## gas-phase reaction AlMe2(NMe2) → AlMe(NMe2) + Me
a collision-limit estimate on ωB97M-V//PBE0-D3(BJ) results
remark: not checked against measurements
log10 of an upper bound on the high-pressure rate constant in s⁻¹ at 200 °C: -21.8
log10 of an upper bound on the high-pressure rate constant in s⁻¹ at 300 °C: -14.8
log10 of an upper bound on the high-pressure rate constant in s⁻¹ at 400 °C: -9.9

## the gas-phase reaction Fe(CO)4(PF3) → Fe(CO)3(PF3) + CO
a collision-limit estimate on ωB97M(2)//PBE0-D3(BJ) results
remark: not checked against measurements; far from the other functionals
log10 of an upper bound on the high-pressure rate constant in s⁻¹ at 200 °C: -10.0
log10 of an upper bound on the high-pressure rate constant in s⁻¹ at 300 °C: -4.9
log10 of an upper bound on the high-pressure rate constant in s⁻¹ at 400 °C: -1.4

## the gas-phase reaction InBr3(PMe3) → InBr3 + PMe3
a collision-limit estimate on ωB97M-V//PBE0-D3(BJ) results
remark: not checked against measurements
log10 of an upper bound on the high-pressure rate constant in s⁻¹ at 200 °C: 3.2
log10 of an upper bound on the high-pressure rate constant in s⁻¹ at 300 °C: 5.8
log10 of an upper bound on the high-pressure rate constant in s⁻¹ at 400 °C: 7.7

## gas-phase reaction ZrCl4(PH3) → ZrCl4 + PH3
a collision-limit estimate on ωB97M-V//PBE0-D3(BJ) results
remark: not checked against measurements
log10 of an upper bound on the high-pressure rate constant in s⁻¹ at 200 °C: 12.6

## gas-phase reaction SiF3(iPr-amd) → SiF3 + iPr-amd, iPr-amd: N,N'-diisopropylacetamidinato
a collision-limit estimate on PBE0-D3(BJ) results
remark: not checked against measurements
log10 of an upper bound on the high-pressure rate constant in s⁻¹ at 200 °C: -29.1
log10 of an upper bound on the high-pressure rate constant in s⁻¹ at 300 °C: -20.4
log10 of an upper bound on the high-pressure rate constant in s⁻¹ at 400 °C: -14.4

## gas-phase reaction PH2(SH) → PH2 + SH
a collision-limit estimate on PBE0-D3(BJ) results
remark: not checked against measurements
log10 of an upper bound on the high-pressure rate constant in s⁻¹ at 200 °C: -13.3
log10 of an upper bound on the high-pressure rate constant in s⁻¹ at 300 °C: -8.0
log10 of an upper bound on the high-pressure rate constant in s⁻¹ at 400 °C: -4.2

## gas-phase reaction ScBr → Sc + Br
a collision-limit estimate on r2SCAN-D4//PBE0-D3(BJ) results
remark: not checked against measurements; a ground state's spin is unsure
log10 of an upper bound on the high-pressure rate constant in s⁻¹ at 200 °C: -30.6
log10 of an upper bound on the high-pressure rate constant in s⁻¹ at 300 °C: -22.6
log10 of an upper bound on the high-pressure rate constant in s⁻¹ at 400 °C: -17.0

## the gas-phase reaction W(NtBu)2(NEt2)2 → W(NtBu)2(NEt2) + NEt2
a collision-limit estimate on ωB97M-V//PBE0-D3(BJ) results
remark: not checked against measurements
log10 of an upper bound on the high-pressure rate constant in s⁻¹ at 200 °C: -17.5
log10 of an upper bound on the high-pressure rate constant in s⁻¹ at 300 °C: -10.8
log10 of an upper bound on the high-pressure rate constant in s⁻¹ at 400 °C: -6.1

## gas-phase reaction Ga(SMe)3 → Ga(SMe)2 + SMe
a collision-limit estimate on PBE0-D3(BJ) results
remark: not checked against measurements
log10 of an upper bound on the high-pressure rate constant in s⁻¹ at 200 °C: -15.5
log10 of an upper bound on the high-pressure rate constant in s⁻¹ at 300 °C: -9.4
log10 of an upper bound on the high-pressure rate constant in s⁻¹ at 400 °C: -5.1

## the gas-phase reaction V(NMe2)4 → V(NMe2)3 + NMe2
a collision-limit estimate on r2SCAN-D4//PBE0-D3(BJ) results
remark: not checked against measurements
log10 of an upper bound on the high-pressure rate constant in s⁻¹ at 200 °C: -11.6
log10 of an upper bound on the high-pressure rate constant in s⁻¹ at 300 °C: -6.0
log10 of an upper bound on the high-pressure rate constant in s⁻¹ at 400 °C: -2.0

## gas-phase reaction Fe(MeCp)2 → Fe(MeCp) + MeCp
a collision-limit estimate on ωB97M-V//PBE0-D3(BJ) results
remark: not checked against measurements; unsure, as CCSD(T) disagrees; a ground state's spin is unsure
log10 of an upper bound on the high-pressure rate constant in s⁻¹ at 200 °C: -23.7
log10 of an upper bound on the high-pressure rate constant in s⁻¹ at 300 °C: -15.6
log10 of an upper bound on the high-pressure rate constant in s⁻¹ at 400 °C: -9.9

## gas-phase reaction AlHBr2 → AlHBr + Br
a collision-limit estimate on r2SCAN-D4//PBE0-D3(BJ) results
remark: not checked against measurements
log10 of an upper bound on the high-pressure rate constant in s⁻¹ at 200 °C: -28.9
log10 of an upper bound on the high-pressure rate constant in s⁻¹ at 300 °C: -20.9
log10 of an upper bound on the high-pressure rate constant in s⁻¹ at 400 °C: -15.4

## the gas-phase reaction GeCl(NMe2)3 → Ge(NMe2)3 + Cl
a collision-limit estimate on r2SCAN-D4//PBE0-D3(BJ) results
remark: not checked against measurements
log10 of an upper bound on the high-pressure rate constant in s⁻¹ at 200 °C: -26.4
log10 of an upper bound on the high-pressure rate constant in s⁻¹ at 300 °C: -18.9
log10 of an upper bound on the high-pressure rate constant in s⁻¹ at 400 °C: -13.6

## gas-phase reaction AlF3(PH3) → AlF3 + PH3
a collision-limit estimate on PBE0-D3(BJ) results
remark: not checked against measurements
log10 of an upper bound on the high-pressure rate constant in s⁻¹ at 200 °C: 7.1
log10 of an upper bound on the high-pressure rate constant in s⁻¹ at 300 °C: 8.8
log10 of an upper bound on the high-pressure rate constant in s⁻¹ at 400 °C: 10.0

## gas-phase reaction SnMe3(OiPr) → SnMe2(OiPr) + Me
a collision-limit estimate on r2SCAN-D4//PBE0-D3(BJ) results
remark: not checked against measurements
log10 of an upper bound on the high-pressure rate constant in s⁻¹ at 200 °C: -9.9
log10 of an upper bound on the high-pressure rate constant in s⁻¹ at 300 °C: -4.9
log10 of an upper bound on the high-pressure rate constant in s⁻¹ at 400 °C: -1.5

## gas-phase reaction Cu(nacnac)(NCMe) → Cu(nacnac) + MeCN, NCMe: acetonitrile, nacnac: N,N'-dimethyl-2,4-pentanediiminato
a collision-limit estimate on r2SCAN-D4//PBE0-D3(BJ) results
remark: not checked against measurements
log10 of an upper bound on the high-pressure rate constant in s⁻¹ at 200 °C: 4.8
log10 of an upper bound on the high-pressure rate constant in s⁻¹ at 300 °C: 6.9
log10 of an upper bound on the high-pressure rate constant in s⁻¹ at 400 °C: 8.4